Simulation summary

## GaP [R-3m]
GFN1-xTB (tight binding) results
Hill shear modulus: 33.52 GPa
Hill Young's modulus E_H: 84.64 GPa
energy relative to zinc blende: 151.1 meV per atom
Poisson's ratio ν_H in the Hill approximation: 0.262
empirically predicted hardness H_V: 5.062 GPa
aggregate compressional wave velocity V_P: 5.415 km s⁻¹
measured: GaP (F-43m): shear modulus = 56.5 GPa, Young's modulus = 142 GPa, Poisson's ratio = 0.31 (single crystal), longitudinal speed of sound = 6.32 km/s (298 K); GaP (zincblende, F-43m): Vickers hardness = 9.41 GPa (single crystal, microhardness, square-based pyramid)

## half-Heusler NbFeSb
PET-OMat-S (machine-learned potential) results
Hill shear modulus: 88.34 GPa
Hill Young's modulus E_H: 220.2 GPa
elastic stiffness c11: 310.3 GPa
elastic stiffness c12: 62.21 GPa
elastic stiffness c44: 70.20 GPa
Poisson's ratio ν_H in the Hill approximation: 0.247

## NbGe2 [Fddd]
MACE-MPA-0 (machine-learned potential) results
Hill shear modulus: 111.1 GPa
Hill Young's modulus E_H: 276.6 GPa
Poisson's ratio ν_H in the Hill approximation: 0.245
aggregate compressional wave velocity V_P: 6.394 km s⁻¹
isotropic aggregate V_S: 3.717 km s⁻¹
Debye temperature (elastic): 483.4 K

## IrPdNi2Ge4 [Pm]
SevenNet-0 (machine-learned potential) results
Hill shear modulus: 26.07 GPa
Hill Young's modulus E_H: 73.55 GPa
Poisson's ratio ν_H in the Hill approximation: 0.410
aggregate compressional wave velocity V_P: 4.187 km s⁻¹
isotropic aggregate V_S: 1.631 km s⁻¹
Debye temperature (elastic): 223.4 K